{"formula": "SnGe3O8", "sg": "Immm", "case": "holes", "xc": "PBEsol on HSE06 bands", "drift mobility μa along a at T = 300 K [cm²/(V s)]": 22, "b-axis drift mobility (300 K) [cm²/(V s)]": 28, "carrier drift mobility in the c direction at 300 K [cm²/(V s)]": 23}
{"formula": "B6CaO18Sr6Zr", "sg": "R-3, rhombohedral", "case": "temperature: 300 K", "xc": "r2SCAN meta-GGA", "cubic anharmonic force as a percentage of the harmonic force at classical thermal displacements": 14, "percentage share of four-phonon interactions in the scattering of heat-conducting phonons": 15, "coherences' conductivity κC as a percentage of total lattice thermal conductivity": 36}
{"formula": "Cu3NbSSe3", "sg": "R3m, rhombohedral", "xc": "r2SCAN meta-GGA", "V/N [Å3/atom]": 22}
{"formula": "CaNiO6Ru", "sg": "C2, monoclinic", "case": "temperature: 600 K", "xc": "r2SCAN+U", "frequency below which phonons contribute 50% of κL [cm⁻¹]": 71, "frequency below which phonons contribute 90% of κL [cm⁻¹]": 182}
{"formula": "As4Zr7", "sg": "C2/m, monoclinic", "xc": "DFT (PBEsol)", "superconducting pairing gap [meV]": 0.095, "London magnetic penetration depth [nm]": 110, "coherence length [nm]": 320, "electronic heat capacity coefficient renormalised by electron-phonon coupling [mJ/(K² mol of formula units)]": 27, "DOS at EF summed over both spin channels [per eV per atom]": 0.73, "unscreened plasma energy ħω_pl [eV]": 2.1}
{"formula": "CuPt2S4", "sg": "P2/m, monoclinic", "xc": "HSE06 + SOC", "ratio of electrical conductivity to relaxation time along the highest-conductivity axis at 600 K without doping [×10¹⁸ per Ω m s]": 0.00081, "ratio of electrical conductivity to relaxation time along the highest-conductivity axis at 900 K without doping [×10¹⁸ per Ω m s]": 0.046, "σ/τ (no doping, second principal direction, T = 600 K) [×10¹⁸ per Ω m s]": 0.00037, "σ/τ (no doping, second principal direction, T = 900 K) [×10¹⁸ per Ω m s]": 0.019, "σ/τ (no doping, third principal direction, T = 600 K) [×10¹⁸ per Ω m s]": 0.00029, "σ/τ (no doping, third principal direction, T = 900 K) [×10¹⁸ per Ω m s]": 0.016}
{"formula": "O9Pb3Ti2Zr", "sg": "Cm, monoclinic", "xc": "r2SCAN meta-GGA", "Psp [μC/cm2]": 92.9, "barrier height for polarisation switching, upper bound [meV per atom]": 22.5, "polar well depth ΔE per atom (upper bound) [meV per atom]": 22.5, "intrinsic coercive field Ec (upper bound) [MV/cm]": 4.7, "E_nonpolar − E_polar [meV per atom]": 22.5}
{"formula": "Cu2HgS3SeSn", "sg": "Cm, monoclinic", "case": "electrons as charge carriers", "xc": "r2SCAN + SOC", "remark": "The undoped crystal's own electrons and holes change the coefficient by 10 μV/K or more up to 10¹⁸ per cm³ at 300 K, up to 10¹⁹ at 600 K and up to 10¹⁹ at 900 K, and the second set's often at heavier doping and lower temperature too. Those values hang on the gap, and on giving electrons and holes the same relaxation time. r2SCAN usually makes a gap too narrow. HSE06 gives these bands a gap of 0.62 eV", "peak τ-scaled power factor σS²/τ at 300 K [×10¹⁰ W/(m K² s)]": 1.9, "peak τ-scaled power factor σS²/τ at 600 K [×10¹⁰ W/(m K² s)]": 7.8, "peak τ-scaled power factor σS²/τ at 900 K [×10¹⁰ W/(m K² s)]": 17}
{"formula": "AgCdCuSiTe4", "sg": "I-4, tetragonal", "xc": "r2SCAN+rVV10", "root-mean-square displacement of silver along the c axis at 298 K [Å]": 0.179, "rms vibrational amplitude of silver in a direction perpendicular to c at 298 K [Å]": 0.161, "root-mean-square displacement of copper along the c axis at 298 K [Å]": 0.143, "rms vibrational amplitude of copper in a direction perpendicular to c at 298 K [Å]": 0.145, "root-mean-square displacement of cadmium along the c axis at 298 K [Å]": 0.157, "rms vibrational amplitude of cadmium in a direction perpendicular to c at 298 K [Å]": 0.143}
{"formula": "In2P4Sr3", "sg": "Pnnm, orthorhombic", "case": "temperature: 600 K", "xc": "r2SCAN+rVV10", "frequency below which phonons contribute 50% of κL [cm⁻¹]": 44, "frequency below which phonons contribute 90% of κL [cm⁻¹]": 114}
{"formula": "GeMnO6Ti", "sg": "P42nm, tetragonal", "case": "temperature: 600 K", "xc": "r2SCAN+U", "lattice thermal conductivity [W m-1 K-1]": 8.4, "κL (isotopically pure) [W m-1 K-1]": 8.5, "lattice thermal conductivity of a polycrystal with 100 nm grains [W m-1 K-1]": 6.4, "thermal diffusivity of the lattice [mm²/s]": 2.2, "constant-volume heat capacity [MJ/(m³ K)]": 3.87, "heat-capacity-weighted relative anharmonic linewidth (% of phonon frequency)": 3.3}
{"formula": "Y2CH2", "sg": "P-3m1", "case": "electrons", "xc": "r2SCAN + SOC", "remark": "The undoped crystal's own electrons and holes change the coefficient by 10 μV/K or more up to 10²¹ per cm³ at 300 K, up to 10²¹ at 600 K and up to 10²¹ at 900 K, and the second set's often at heavier doping and lower temperature too. Those values hang on the overlap, and on giving electrons and holes the same relaxation time. r2SCAN can close a real gap. HSE06 gives these bands no gap", "thermoelectric power at 900 K and a carrier density of 1e+18 cm⁻³ [uV/K]": -45, "thermoelectric power at 900 K and a carrier density of 1e+19 cm⁻³ [uV/K]": -46, "thermoelectric power at 900 K and a carrier density of 1e+20 cm⁻³ [uV/K]": -54, "thermoelectric power at 900 K and a carrier density of 1e+21 cm⁻³ [uV/K]": -77}